DFT results

Task: estimate the ωB97M-V//ωB97X-D3(BJ) result for gaseous Mn(MeCp) (name: (methylcyclopentadienyl)manganese).
Answer: 2S+1 (ground state) 7

Q: What does HISS give for interstitial oxygen complexed with a silicon vacancy in silicon (net spin 1 μB at charge +1 and 0 μB at charge 0) (remark: a lower electronic state was found; from an extrapolated curve; such values missed their lab check)?
A: The energy released on relaxing charge state +1 from the equilibrium geometry of charge state 0 to its own is 0.80 eV.

Task: estimate the ωB97M-V//r2SCAN+rVV10 result for the reaction nPrCOOH → C4H7O2* + H* (by O-H scission, opening one of the surface's Si-O bonds; nPrCOOH = butanoic acid) on a-SiO2 with a surface OH coverage of 4.1 per nm² (1.45 nm² cell) (remark: not checked against measurements; one patch of a glass that a learned potential made; the slab has a lower form).
Answer: energy of the adsorbed products relative to the separated reactants -0.90 eV

Q: What does r2SCAN meta-GGA give for a substitutional fluorine impurity at the oxygen site in rhombohedral LAO (charge +1) (remark: such values missed their lab check)?
A: The initial-state O 1s core-level shift (CLS) in binding energy vs. pristine bulk, mean over 4 atoms 2.6 Å from the defect centre is 0.19 eV, the initial-state O 1s core-level shift (CLS) in binding energy vs. pristine bulk, mean over 4 atoms 2.7 Å from the defect centre is 0.19 eV, the O 1s E_B(defective) − E_B(pristine) in the initial-state picture for an atom 3.5 Å from the defect centre is 0.10 eV and the initial-state O 1s core-level shift (CLS) in binding energy vs. pristine bulk, mean over 2 atoms 3.8 Å from the defect centre is 0.26 eV.

Task: estimate the a collision-limit estimate on r2SCAN-D4//PBE0-D3(BJ) result for the gas-phase reaction W(NtBu)2(OMe)2 → W(NtBu)2(OMe) + OMe (remark: not checked against measurements).
Answer: log10 k_∞ (s⁻¹), upper bound, 200 °C -25.1, log10 k_∞ (s⁻¹), upper bound, 300 °C -17.2 and log10 k_∞ (s⁻¹), upper bound, 400 °C -11.7

Task: estimate the HSE06-D3(BJ)//r2SCAN+rVV10 result for the etch step (*C)3SiH + HCl(g) → (*C)2SiHCl + *CH (HCl breaking the Si-C back bond) on 4H-SiC(0001), with one H on each top Si atom (0.98 nm² cell) (remark: on the hexagonally stacked one of this polytype's two terraces).
Answer: computed energy gap E_g of the thin slab with its surface states prior to the reaction 3.44 eV, energy of the highest occupied state of the initial slab, referenced to vacuum -6.51 eV, lowest unoccupied orbital energy of the initial slab on the absolute vacuum scale -3.07 eV, computed thin-slab energy gap at the reaction saddle point, taking surface states into account 3.37 eV and computed HOMO–LUMO gap of the thin slab with the reaction products adsorbed, including surface states 3.37 eV

Q: What does HSE06 on r2SCAN geometries give for a Zn atom (neighbours O at 1.94, 1.99, 2.02 and 2.05 Å; nearest metal Ga at 3.07 Å; 3.26 Å from the defect) at an O vacancy (charge +1; the missing O was bonded to 2 In and 1 Ga; nearest metals In at 2.0 Å, Ga at 2.0 Å, In at 2.7 Å, Ga at 2.9 Å and Zn at 3.3 Å) in low-density a-InGaZnO4 model with ρ = 5.53 g·cm⁻³ (remark: not checked against measurements; a learned potential made the glass; the isotropic part lacks core polarization; this form is never the stable one in HSE06)?
A: The isotropic HFCC of ⁶⁷Zn is -5.8 MHz, the zinc-67 principal hyperfine parameter A of smallest magnitude is -5.5 MHz, the intermediate-magnitude principal value of the ⁶⁷Zn hyperfine tensor is -5.8 MHz and the ⁶⁷Zn HFC tensor principal value of greatest magnitude is -6.1 MHz.

Task: estimate the PBE0-D3(BJ)/SMD//B3LYP-D4 result for the aqueous-phase scission of the Si-O linkage by HF2⁻ in the Si(CH3)2(OH)-OSiH3 cluster representing an organosilicate low-κ dielectric (3 further explicit waters, etchant at 1 mol/L, associative path) (remark: this method missed its lab check; the change with temperature is unreliable).
Answer: common logarithm of the transition-state theory (TST) rate per bond per second in 1 molar etchant at 80 °C 0.3

Task: estimate the ωB97M-V/SMD//B3LYP-D4 result for the Si etch reaction in which OH⁻(aq) accompanied by N(CH3)4⁺(aq) cleaves the Si-Si bond of the model cluster SiH(SiH3)2-SiH3 (3 further explicit waters, etchant at 1 mol/L, its parts already together, associative path) (remark: this method missed its lab check; the change with temperature is unreliable).
Answer: Gibbs free energy barrier at 80 °C (largest rise from the reactants or any preceding minimum) 62.2 kJ mol⁻¹ and log10 of the per-bond transition state theory rate in s⁻¹ at 80 °C with 1 M preformed etchant complex 3.7

Task: estimate the optB88-vdW//rev-vdW-DF2 result for the NH3* + F* → NH2* + HF* step on the (111) surface of Mo (remark: not checked against measurements).
Answer: reaction energy with each species adsorbed separately 0.90 eV

Task: estimate the r2SCAN meta-GGA result for an In atom (with a share of the trapped electrons; neighbours O at 2.23, 2.37, 2.50 and 2.50 Å; nearest metal Zn at 2.98 Å; 2.7 Å from the defect) at interstitial H (charge -1; as a hydroxyl; nearest metals Zn at 2.5 Å, In at 2.7 Å, Ga at 2.8 Å, In at 2.8 Å and In at 3.0 Å) in amorphous indium gallium zinc oxide with an atomic ratio of In:Ga:Zn = 1:3:2 (remark: such values missed their lab check, which had only other elements; a learned potential made the glass; metals trap two of the electrons, and in HSE06 such forms are almost never as stable as charge +1; includes a lasting rearrangement of the glass).
Answer: quadrupole coupling constant C_Q of ¹¹⁵In -262 MHz and electric field gradient asymmetry parameter 0.19

Q: What does DFT (PBEsol) give for aluminum at the Σ27 (115)[1-10] symmetric tilt boundary in face-centered cubic copper (one solute atom per 1.00 nm²) (remark: the same calculation in r2SCAN missed its lab check)?
A: The segregation energy at the preferred site with respect to the substitutional position in bulk Cu (negative = exothermic) is -0.14 eV.

Q: What does RPBE//r2SCAN+rVV10 give for the reaction O(surface) + 2 HF(g) → 2 F(surface) + H2O(g) on F-substituted anatase TiO2(101), with 7.8 O/nm² of the initially bare surface replaced by 2 F per O (1.16 nm² cell) (remark: not checked against measurements; a rebuilt layer, which a real surface needn't reach)?
A: The mean reaction energy between zero coverage and this coverage is -0.95 eV and the average reaction energy from 5.2 per nm² to this coverage is -0.75 eV.

Task: estimate the DFT (PBEsol) result for the (21-30)-oriented 180° domain wall in CuI with the wurtzite structure (an IDB* with a kink every 2½ cells, whose step moves those kinks, at -3% biaxial strain across the polar axis) (remark: not checked against measurements; a lower form on the path isn't counted).
Answer: DW energy -32.8 mJ/m²

Task: estimate the r2SCAN ΔSCF on r2SCAN+rVV10 geometries result for a C atom (in C3H7Cl2Si; bonded to 2 H, C and Si) of reacted Si(nPr)Cl3 (split into C3H7Cl2Si (on Hf and O) and Cl (on Hf)) on hydroxylated (-111) surface of monoclinic HfO2 with 2.3 terminal and 2.3 bridging OH groups per nm² (coverage 0.76 per nm²) (remark: not checked against measurements; other products may be lower).
Answer: core-level C 1s binding-energy shift (relative to C bonded to 2 H, C and Si in gaseous Si(nPr)Cl3) -1.34 eV, initial-state part of the C 1s shift (relative to C bonded to 2 H, C and Si in gaseous Si(nPr)Cl3) -0.41 eV and final-state (screening) part of the C 1s shift (relative to C bonded to 2 H, C and Si in gaseous Si(nPr)Cl3) -0.93 eV

Q: What does RPBE//PBE0-D3(BJ) give for the gas-phase reaction SiH3Cl → SiHCl + H2 (remark: not checked against measurements)?
A: The heat of reaction, ΔH, at 298 K is 173.8 kJ mol⁻¹.